First-principles data

Crystal; Space group; Case; Theory; Remark; Result
gaseous SnMeI; -; name: iodo(methyl)tin; binary-encounter-Bethe (BEB) theory on G0W0 levels//ωB97X-D3(BJ); not checked against measurements; "Maxwellian electron-impact ionization rate coefficient at Te = 2 eV 9.9e-16 m³/s; Maxwellian electron-impact ionization rate coefficient at Te = 3 eV 6.3e-15 m³/s; Maxwellian electron-impact ionization rate coefficient at Te = 5 eV 3.2e-14 m³/s; Maxwellian electron-impact ionization rate coefficient at Te = 10 eV 1.3e-13 m³/s"
amorphous SiO2 with a surface OH concentration of 4.1 × 10¹⁴ cm⁻²; -; "etch step (*O)2SiF2 + H(g) → (*O)SiHF2 + *O• (H• breaking the Si-O back bond, from the Si side; once the site has reacted with 1 HF), at a site with one Si that starts bonded to F at 1.57, F at 1.58, O at 1.60 and O at 1.61 Å, whose 1.61 Å bond breaks, 1.45 nm² cell"; transition-state theory on rev-vdW-DF2//r²SCAN+rVV10; "r2SCAN+rVV10 missed its lab check on barriers; a lower path may exist; one patch of a glass that a learned potential made; one site of one small amorphous model; semilocal DFT tends to lower or remove radicals' barriers; the saddle may be that of another motion; the surface is metastable, as it has a lower form"; "common logarithm of the rate in s⁻¹ per empty site for crossing the barrier from the gas at 1 Torr and 25 °C -26.8; common logarithm of the rate in s⁻¹ per empty site for crossing the barrier from the gas at 1 Torr and 250 °C -13.1; common logarithm of the rate in s⁻¹ per empty site for crossing the barrier from the gas at 1 Torr and 600 °C -5.9"
zinc-blende GaAs; F-43m; W on Ga's site, charge +1, spin 1, about Td symmetry, nucleus: Ga with 4 As at 2.45 to 2.46 Å, 8.01 Å from the atom with the most spin, mean of 12 alike; DD-PBE0 on HSE06 geometries; -; N↑ − N↓ in the atom's Voronoi cell 0.002 electrons
V2N; P-31m; Ir migration by the vacancy mechanism, on V's site, paired with a vacancy of V; PBEsol on r²SCAN geometries; not checked against measurements; solute–vacancy binding energy (positive = attractive) 0.51 eV